{"compound": "orthorhombic TaNb₂ReS₈", "space_group": "Imm2, no. 44", "system": "neutral S monovacancy (site 2 of 4), 24-atom cell, from the pure elements", "method": "hybrid DFT (HSE06)", "remark": "doubtful: it includes the strain energy of another functional's geometry", "formation energy [eV]": 2.13}
{"compound": "ZnTiNb2O8", "space_group": "P2", "system": "neutral Ti-on-Nb antisite (6-fold site), 24-atom cell, from the pure elements", "method": "hybrid DFT (HSE06)", "remark": "doubtful: it includes the strain energy of another functional's geometry", "formation energy [eV]": 1.48}
{"compound": "cubic AuCr₄GaS₈", "space_group": "F4̄3m, no. 216", "system": "neutral S monovacancy (next to 1 Au and 3 Cr), 28-atom cell, from the pure elements", "method": "DFT-PBEsol", "remark": "not the ground state", "formation energy [eV]": 2.95}
{"compound": "L12 CrPd₃", "system": "neutral O interstitial defect, 32-atom cell, Cr-rich", "method": "DFT-PBEsol", "formation energy [eV]": 0.12}
{"compound": "monoclinic Hf₂NiSi₂", "space_group": "C2/m, no. 12", "system": "neutral H interstitial defect, 30-atom cell, from the pure elements", "method": "DFT-PBEsol", "formation energy [eV]": -0.48}
{"compound": "Al7PAs6", "space_group": "R3m", "system": "neutral Al-on-As antisite (site 5 of 6), 42-atom cell, from the pure elements", "method": "DFT (LDA)", "remark": "doubtful: it includes the strain energy of another functional's geometry", "formation energy [eV]": 3.70}
{"compound": "rhombohedral La₂MnIr₃", "space_group": "R3̄m, no. 166", "system": "neutral Mn monovacancy, 24-atom cell, from the pure elements", "method": "DFT (r2SCAN)", "formation energy [eV]": 1.69}
{"compound": "monoclinic NbW₃S₃Se₅", "space_group": "Pm, no. 6", "system": "neutral S monovacancy (site 3 of 3), 24-atom cell, from the pure elements", "method": "PET-MAD-S 1.6 (machine-learned potential)", "remark": "doubtful: it includes the strain energy of another functional's geometry", "formation energy [eV]": 3.79}
{"compound": "CoPtNi3Al5", "space_group": "P4mm", "system": "neutral Co-on-Al antisite (site 5 of 5), 40-atom cell, from the pure elements", "method": "DFT-PBEsol", "formation energy [eV]": 1.67}
{"compound": "orthorhombic ordered In₀.₈₇₅Al₀.₁₂₅P₀.₁₂₅As₀.₈₇₅", "space_group": "Pmm2, no. 25", "system": "neutral In-on-As antisite defect (site 7 of 7), 32-atom cell, from the pure elements", "method": "DFT (LDA)", "remark": "doubtful: it includes the strain energy of another functional's geometry", "formation energy [eV]": 1.87}
{"compound": "cubic Nb₃Cr", "space_group": "Fm3̄m, no. 225", "system": "neutral Cr monovacancy, 32-atom cell, Nb-rich", "method": "DFT-PBEsol", "formation energy [eV]": 2.99}
{"compound": "orthorhombic ordered In₀.₅Ga₀.₅P₀.₂₅Sb₀.₇₅", "space_group": "Amm2, no. 38", "system": "neutral P-on-Ga antisite defect (next to 4 Sb), 32-atom cell, from the pure elements", "method": "DFT (r2SCAN)", "formation energy [eV]": 1.88}